Calculated properties

With r2SCAN, we obtain for Tl2MnTe2 (thallium manganese telluride) (Ibam) a magnon velocity (minimum) of 2.0 km s⁻¹. Calculations on Ca2MnN3 (calcium manganese nitride) (C2/c) with r2SCAN yield a magnon velocity (minimum) of 3.3 km s⁻¹.